Computed values

hexagonal β-CuCNS, Sb_Cu, 1-in-8 replacement by r2SCAN -> average distance from the impurity site to its closest neighbour 2.214 Å, per-atom volume change ΔV/V_0 1.796 %
monoclinic Mo2VReS8 [Cm, No. 8], Sb_S (site 6 of 8), 1-in-16 replacement by HSE06+D3(BJ) -> substitution energy E_sub 0.42 eV
trigonal Mg3NiIn3Ge2 [P31m, No. 157], Ge_Mg (q = 0), 27-atom simulation cell, with respect to the elemental phases by r2SCAN+rVV10 (remark: doubtful: it includes the strain energy of another functional's geometry) -> formation energy 1.09 eV
Cs2MgI4 [I4/mmm], (100) surface, 5.8 Å film by PBEsol+D3 -> EA 2.13 eV
monoclinic Mg3Zn4O7 [C2, No. 5], V_Mg (q = 0) (site 2 of 2), 28-atom simulation cell, with respect to the elemental phases by AM05 (remark: doubtful: it includes the strain energy of another functional's geometry) -> formation energy 8.10 eV
monoclinic In3Ti2SnO6 [C2/m, No. 12] by r2SCAN -> density 6.209 g/cm^3, mean nearest-neighbour distance 2.045 Å, a-axis lattice constant 5.656 Å, b lattice parameter 9.740 Å, cell parameter along the c axis 6.629 Å, β (conventional cell) 106.4 deg
tetragonal trinickel silicide [I4/mmm, No. 139], V_Ni (q = 0) (site 3 of 3), 32-atom simulation cell, Ni-rich chemical potentials by r2SCAN -> formation energy 0.93 eV
ScBi3O6 [P21/c], (010) surface, 9.2 Å film by PBEsol -> E_surf 0.52 J/m2